Computed values

## low-density a-InGaZnO4 (ρ = 5.24 g/cm³), O atom (bonded to 1 In, 1 Ga and 1 Zn at 1.83 to 2.02 Å), defect-free quenched configuration #2
LAK on r2SCAN geometries results
remark: such values missed their lab check; a learned potential made the glass
nuclear quadrupole coupling constant C_Q of ¹⁷O: 4.45 MHz